We ran DFT-r2SCAN on Hf2TiS4 [C2/m] and found that its EFG V_zz (Hf) is -12.0 ×10²¹ V/m², its Hf-site field-gradient asymmetry parameter is 0.09, its absolute value of the nuclear quadrupole coupling constant of hafnium is 977 MHz, its highest pure quadrupole resonance frequency of hafnium is 209 MHz, its EFG V_zz (Ti) is -2.76 ×10²¹ V/m² and its Ti-site field-gradient asymmetry parameter is 0.80.

When PbSeO₃ [P2₁/m] is calculated with DFT-r2SCAN, the hole eff. mass (4° from [101̄]) is 1.1 mₑ, the valence-band hole effective mass at an angle of 25° to the reciprocal axis a* is 1.8 mₑ and the hole effective mass along b is 6.8 mₑ.

When TiPt₉Al₂ [P4/mmm] is calculated with DFT-r2SCAN, the L* is 83, the redness (a*) is -2, the CIELAB b* is -1 and the metric chroma C*_ab is 2.

We ran DFT-r2SCAN on ErSi₂ [I4₁/amd] and found that its imaginary part of the dielectric constant due to interband transitions at 0.5 eV is 68, its imaginary part of the dielectric constant due to interband transitions at 0.75 eV is 65, its imaginary part of the dielectric constant due to interband transitions at 1 eV is 61, its imaginary part of the dielectric constant due to interband transitions at 1.25 eV is 36, its imaginary part of the dielectric constant due to interband transitions at 1.5 eV is 31 and its imaginary part of the dielectric constant due to interband transitions at 2 eV is 23.

When Fe2Ti3Sn(PO4)6 [P1] is calculated with r2SCAN+U, the total magnetic moment per atom is 0.2 μ_B/atom.

We ran DFT-r2SCAN on Sc₃CoSb₂ [Pnma] and found that its mean atoms-in-molecules (AIM) basin volume for Sc is 12.7 Å³, its mean atoms-in-molecules (AIM) basin volume for Co is 20.2 Å³ and its mean atoms-in-molecules (AIM) basin volume for Sb is 34.7 Å³.

When CuScOS [R3̄m] is calculated with DFT-r2SCAN, the ΔH_f is -2.1 eV/atom.

We ran r2SCAN+rVV10 on ErSI [Pmmn] and found that its valence-band density-of-states effective mass is 1.6 mₑ, its hole effective density of states (Nv) at room temperature is 4.9e+19 cm⁻³ and its VB1–VB2 splitting is 0.00 eV.